DFT results

At the DFT-HSE06 level, Ti5Ir [P4/mmm] shows a DOS near EF (about ±0.2 eV) of 0.760 states/eV per atom.
According to rev-vdW-DF2, δ-WN (+6.75% shear, axes [0001] and [1-100]) has a DOS near EF (about ±0.2 eV) of 0.545 states/eV per atom, a mean carrier speed at the Fermi energy of 6.373 10⁵ m/s, a strain energy of 15.77 meV per atom and a shearing stress (τ) of 6.982 GPa.
According to r2SCAN+SOC, Hf4Ga3Al [Pmm2] has a DOS near EF (about ±0.2 eV) of 0.503 states/eV per atom.
At the DFT-HSE06 level, Mn3Co3Ni2 [Immm] ((100)-plane biaxial strain: +2%) shows a DOS near EF (about ±0.2 eV) of 0.472 states/eV per atom, a spin polarization near the Fermi level of -50.19 % and a largest on-site spin moment of 3.589 μB.
At the OFR2 level, La2PdAl [P4/mmm] shows a DOS near EF (about ±0.2 eV) of 0.831 states/eV per atom and a mean carrier speed at the Fermi energy of 4.084 10⁵ m/s.
According to r2SCAN+D3(BJ)-ATM+SOC, Ag3Al5 [Cm] ((001)-plane biaxial strain: +2%) has a DOS near EF (about ±0.2 eV) of 0.269 states/eV per atom.
According to DFT-r2SCAN, Mn2B [I4/mcm] (uniaxial [100] strain of -1.5%) has a DOS near EF (about ±0.2 eV) of 0.799 states/eV per atom, a strain energy of 2.796 meV per atom and a σ (uniaxial, tension positive) of -6.892 GPa.
At the DFT-PBEsol level, Ru2IrO6 [P-3m1] ((0001)-plane biaxial strain: +1.6%) shows a DOS near EF (about ±0.2 eV) of 0.338 states/eV per atom, a strain energy of 6.506 meV per atom and an average in-plane stress (tensile positive) of 7.446 GPa.
According to DFT-r2SCAN, auricupride (AuCu3) (+3.6% shear, axes [001] and [110]) has a DOS near EF (about ±0.2 eV) of 0.281 states/eV per atom, a mean carrier speed at the Fermi energy of 9.094 10⁵ m/s, a strain energy of 2.908 meV per atom and a shearing stress (τ) of 2.427 GPa.
At the LAK level, NbSn2S4Se2 [P3m1] shows a DOS near EF (about ±0.2 eV) of 0.331 states/eV per atom.
According to HSE12s, Sc3Cu2Hg [P4/mmm] has a DOS near EF (about ±0.2 eV) of 0.491 states/eV per atom.
According to WC, HfTa4W5 [P4/mmm] (+2.4% shear, axes [100] and [001]) has a DOS near EF (about ±0.2 eV) of 0.891 states/eV per atom.
At the optB88-vdW level, Nb4Cr [I4/m] shows a DOS near EF (about ±0.2 eV) of 1.241 states/eV per atom.
According to OFR2, Nb2MoSe4Te2 [P3m1] (uniaxial [1-100] strain of -1.5%) has a DOS near EF (about ±0.2 eV) of 0.785 states/eV per atom.
According to DFT-r2SCAN, Zr2InN [R3m] has a DOS near EF (about ±0.2 eV) of 0.426 states/eV per atom and a mean carrier speed at the Fermi energy of 4.222 10⁵ m/s.
According to vdW-DF2, Nb2Ni [P4/nmm] has a DOS near EF (about ±0.2 eV) of 0.993 states/eV per atom.
According to DFT-HSE06, TaGeW2Si2 [Amm2] (fixed HfGeW2Si2 cell) has a DOS near EF (about ±0.2 eV) of 0.454 states/eV per atom.
According to PBEsol+U, MgDy2S3 [P-3m1] has a DOS near EF (about ±0.2 eV) of 0.448 states/eV per atom, a spin polarization near the Fermi level of -39.20 % and a largest on-site spin moment of 4.918 μB.
At the DFT (LDA) level, Fe6CoNi [P-6m2] shows a DOS near EF (about ±0.2 eV) of 1.461 states/eV per atom and a largest on-site spin moment of 2.480 μB.
According to DFT-r2SCAN, TiMo8 [I4/mmm] has a DOS near EF (about ±0.2 eV) of 0.493 states/eV per atom, a VRH shear modulus G of 113.8 GPa, a Hill-averaged Young's modulus of 296.8 GPa, an elastic stiffness c11 of 449.9 GPa, an elastic stiffness c12 of 152.8 GPa and an elastic stiffness c13 of 148.9 GPa.
According to HISS, VPd7 [Fm-3m] has a DOS near EF (about ±0.2 eV) of 0.456 states/eV per atom, a spin polarization near the Fermi level of 52.40 % and a largest on-site spin moment of 2.605 μB.
According to DFT-PBEsol, Lu3As2Se [P-3m1] (on the lattice of Sc3As2Se) has a DOS near EF (about ±0.2 eV) of 0.215 states/eV per atom.
According to optB88-vdW, ordered Nb2In0.5Ga0.5C [P-6m2] ((0001)-plane biaxial strain: -2.4%) has a DOS near EF (about ±0.2 eV) of 0.443 states/eV per atom.
At the DFT-r2SCAN level, WIn2OF5 [I4mm] (under 6 GPa pressure) shows a DOS near EF (about ±0.2 eV) of 0.595 states/eV per atom.
At the DFT-r2SCAN level, MgHfPd2 [Cmmm] shows a DOS near EF (about ±0.2 eV) of 0.493 states/eV per atom.
At the DFT-PBEsol level, K2IrBr5 [P4/mmm] shows a DOS near EF (about ±0.2 eV) of 0.673 states/eV per atom.
According to DFT-PBEsol, YbCo2Ga2 [I4/mmm] ((001)-plane biaxial strain: -2%) (remark: doubtful: the average over energy may be far from the value at the Fermi level itself, and can even change the other way) has a DOS near EF (about ±0.2 eV) of 2.111 states/eV per atom.
At the rSCAN level, Ga2TeS [P4/mmm] shows a DOS near EF (about ±0.2 eV) of 0.328 states/eV per atom and a mean carrier speed at the Fermi energy of 9.286 10⁵ m/s.
According to HSE03, Y5CoHg4 [P4/mmm] has a DOS near EF (about ±0.2 eV) of 0.562 states/eV per atom, a spin polarization near the Fermi level of 0.29 % and a largest on-site spin moment of 1.805 μB.
According to PBEsol+SOC, FeCoSi [P63/mmc] (on the lattice of FeCoGa) has a DOS near EF (about ±0.2 eV) of 1.106 states/eV per atom, a largest on-site spin moment of 2.141 μB and a largest absolute orbital contribution to an atom's magnetic moment of 0.060 μB.
According to DFT-PBEsol, Sc2AuIn [P4/mmm] has a DOS near EF (about ±0.2 eV) of 0.777 states/eV per atom, a mean carrier speed at the Fermi energy of 3.371 10⁵ m/s, a Hill-averaged Young's modulus of 81.97 GPa, an elastic stiffness c11 of 111.2 GPa, an elastic stiffness c12 of 74.03 GPa and an elastic stiffness c13 of 83.82 GPa.
At the rMS-RPBEl level, FePdTi2 [P4/mmm] shows a DOS near EF (about ±0.2 eV) of 0.883 states/eV per atom, a mean carrier speed at the Fermi energy of 3.986 10⁵ m/s, a spin polarization near the Fermi level of 0.35 % and a largest on-site spin moment of 1.470 μB.